Calculated properties

InGaZnO4 [P2/m], Li on Zn's site next to N on O's site, Ga and Zn ordered in rows, charge +3, spin 1/2, on the O site with 2 Ga and 2 Zn at a mean 1.99 Å, about C1 symmetry, nucleus: N with 2 O at 1.32 to 1.38 Å and 1 Li at 1.86 Å, part of the defect and with the most spin
functional: r2SCAN on HSE06 geometries
remark: in a test radical the isotropic part was over 25% off the all-electron value
¹⁴N Fermi contact hyperfine constant: 54.6 MHz
¹⁴N anisotropic hyperfine constant b (A∥ = a + 2b): 39.5 MHz

H2* dissociation to 2 H* on Mo(110) pre-covered with 10.7 O atoms/nm², supercell area of 1.12 nm²
functional: RPBE//rev-vdW-DF2
remark: the layer has a lower arrangement that the search missed
activation barrier relative to the adsorbed reactant: 0.18 eV
apparent activation energy relative to the gas-phase reactant: 0.19 eV
ΔΔE_TS (covered − clean, each vs. gas phase): 0.33 eV

β-Si3N4, P_Si, charge -2, spin 1/2, about C1 symmetry, nucleus: N with 2 Si at 1.64 Å, 2.45 Å from the atom with the most spin
functional: r2SCAN on HSE06 geometries
remark: this charge is never the stable one; in a test radical the isotropic part was over 25% off the all-electron value
¹⁴N Fermi contact hyperfine constant: 40.2 MHz
¹⁴N anisotropic hyperfine constant b (A∥ = a + 2b): 4.68 MHz

monoclinic HfO2 [P2_1/c, monoclinic], migration of the Mg interstitial, path: the lowest for long-range travel within one plane, charge +2
functional: PBEsol
remark: a rival form or path lies close; not checked against measurements
activation volume for migration (positive when the barrier increases with pressure): 12.1 Å^3
strain derivative of the migration barrier for biaxial strain in the (001) plane (tensile positive): -118 meV/%
change in migration barrier per unit tensile strain, uniaxial stress along [100]: -68 meV/%

atomic F adsorbed on Si(110), with one H on each top Si atom, coverage 0.80 per nm²
functional: RPBE-D3//r2SCAN+rVV10
remark: not checked against measurements; a bond of the surface opens
adsorption energy, negative when adsorption is favourable: -3.33 eV
energy of adsorption from half an isolated F2 molecule: -2.35 eV

a-SiO2 (4.1 OH/nm²), reaction [C2H3O2]* + Hf(NMe2)4 → NMe2* + [C2H3O2]Hf(NMe2)3 (Hf(NMe2)4 = tetrakis(dimethylamido)hafnium) at a full inhibitor layer of acetic acid (bound by AcOH + OH* → C2H3O2* + H2O; 3.4 per nm²), less one molecule per cell,, at a gas pressure of 10 Pa, in a 1.45 nm² simulation cell
functional: transition-state theory on r2SCAN+rVV10
remark: not checked against measurements; an unconfirmed saddle; one patch of a glass that a learned potential made; the slab has a lower form; with estimated vibrations
log10 of the first-order pre-exponential factor for reaction of the adsorbed species in s⁻¹ at 250 °C: 13.1
log10 of the forward rate constant from the adsorbed state (s⁻¹) at 250 °C: 8.8

Ru(0001)-(2×2) with 0.25 ML of O in hcp sites, surface Ru atom (bonded to 9 Ru, and to C of the adsorbate; 1.1 Å below the adsorbate-free surface's top heavy atom) beside reacted GaEt3 (split into C4H10Ga (on Ru) and C2H5 (on Ru)), adsorption density 0.99 nm⁻²
functional: r2SCAN ΔSCF on r2SCAN+rVV10 geometries
remark: its lab check passed, but had no case like this; other products may be lower
BE(Ru 3d5/2) relative to the Fermi edge with single-line experimental calibration: 279.57 eV
Ru 3d5/2 binding energy shift relative to the substrate peak: -0.43 eV
initial-state Ru 3d5/2 chemical shift referenced to the substrate signal: -0.37 eV
screening component of the substrate-referenced ruthenium 3d5/2 binding-energy shift: -0.06 eV

AlH(CH3) adsorbed on Al-terminated θ-CuAl2(001) precovered with 6.8 CH3 per nm², 1.46 nm² cell
functional: optB88-vdW//rev-vdW-DF2
remark: the same calculation in rev-vdW-DF2 missed its lab check on clean surfaces; the surface itself rearranges; the layer rearranges into a higher form than its reference, and a lower one may exist
formation energy using bulk aluminum and the gas-phase CH4 molecule as references: 0.36 eV
change in adsorbate binding energy from the clean surface (positive = weakened, negative = strengthened): 0.58 eV

wurtzite AlN alloyed with In at 8.33% of the cation sites, (0001)-oriented film at -3% biaxial strain, single Al44In4N48 special quasirandom structure
functional: PBEsol
remark: not checked against measurements
a-axis lattice constant: 3.052 Å
cell length c: 5.135 Å

initially bare Pd(111), after adsorbing 3.8 H per nm², 0.79 nm² cell
functional: rev-vdW-DF2//r2SCAN+rVV10
remark: its electronic state is in doubt; r2SCAN+rVV10 missed its lab check on level shifts; r2SCAN+rVV10's magnetism here may be an artefact
work function Φ: 5.56 eV
work-function difference, modified minus unmodified surface: 0.06 eV

aqueous conversion of [Pb(NO3)(OH)(H2O)3] (pentagonal pyramidal, singlet, ligand bound by 2 O) to [Pb(NO3)(OH)(H2O)2] (seesaw, singlet, ligand bound by 1 O), balanced by liquid water; ligand, in any protonation state: nitrate
functional: ωB97M-V/SMD//B3LYP-D4 with 12 explicit outer waters and a learned potential's vibrations
remark: not checked against measurements; unsure by about 10 kJ/mol
standard ΔG at 25 °C: 8.0 kJ/mol

monoclinic ZrO2, Cu_Zr, charge 0, spin 1/2, about C1 symmetry, nucleus: Zr with 7 O at 2.05 to 2.28 Å, 2.11 Å from the atom with the most spin
functional: r2SCAN on HSE06 geometries
Voronoi atomic spin population ρ: -0.011 electrons